We ran r²SCAN+rVV10 on HfCl₄ on clean CoSi₂(111) with a Si-Co-Si trilayer termination (molecular adsorbate, areal density 0.91 nm⁻²) (remark: at best metastable, as a reacted form is lower in r2SCAN+rVV10) and found that its shortest bond length between an Hf atom of the adsorbate and an Si atom of the surface is 3.00 Å, its shortest bond length between an Hf atom of the adsorbate and an Co atom of the surface is 2.63 Å, its shortest bond length between an Cl atom of the adsorbate and an Si atom of the surface is 2.33 Å and its largest-magnitude change in Hf-Cl bond length on adsorption (signed) is 0.230 Å.